DFT results

Crystal	Symmetry	Theory	Lowest ω_opt(Γ) (< 0 if imaginary) [cm^-1]
tetragonal cerium dicarbide	I4/mmm	r²SCAN	322.9
cubic Ba2CuSeO6	Fm-3m	GAM	-59.11